DFT results

monoclinic AgICl (#12) | r2SCAN+rVV10 | CIELAB lightness 70 | a* (CIELAB colour) 2 | CIELAB b* 13 | metric chroma C*$_{ab}$ 13
Rh3Ir2Pt (P4/mmm) | DFT (r2SCAN) | mean Bader effective charge Q$_B$ of Rh 0.13 e | mean Bader effective charge Q$_B$ of Ir -0.08 e | mean Bader effective charge Q$_B$ of Pt -0.24 e
monoclinic La$_2$PdGa$_2$ (#12) | DFT (r2SCAN) | absorptive part of the interband relative permittivity at 0.5 eV 50 | absorptive part of the interband relative permittivity at 0.75 eV 38 | absorptive part of the interband relative permittivity at 1 eV 39 | absorptive part of the interband relative permittivity at 1.25 eV 37 | absorptive part of the interband relative permittivity at 1.5 eV 30 | absorptive part of the interband relative permittivity at 2 eV 24
La4NiBi2 (I4/mmm) | r2SCAN+rVV10 | principal component of the electric field gradient at the nickel site -16.2 ×10²¹ V/m² | asymmetry parameter of the electric field gradient at Ni 0.00 | absolute value of eQV_zz/h at the nickel nucleus 63.3 MHz | highest NQR transition frequency for Ni 31.6 MHz | principal component of the electric field gradient at the bismuth site -9.09 ×10²¹ V/m² | asymmetry parameter of the electric field gradient at Bi 0.00
hexagonal Ca$_2$Sn (#194) | DFT (r2SCAN) | Sn 5s orbital occupancy per atom 1.7 | DOS-weighted average of E − E$_F$ over occupied Sn 5s states -7.26 eV | Sn 5p orbital occupancy per atom 4.4 | DOS-weighted average of E − E$_F$ over occupied Sn 5p states -1.82 eV
tetragonal YAuOSe (#129) | hybrid DFT (HSE06) | calculated band gap E$_g$ 1.30 eV
orthorhombic Ca$_2$PtP (#38) | DFT (r2SCAN) | absorptive part of the interband relative permittivity at 3 eV 9.7 | absorptive part of the interband relative permittivity at 5 eV 4.3
trigonal Mg$_6$Ag$_{10}$Ga (#162) | DFT (r2SCAN) | wavelength of the dip in reflectivity 520 nm | reflectance at the dip 74 %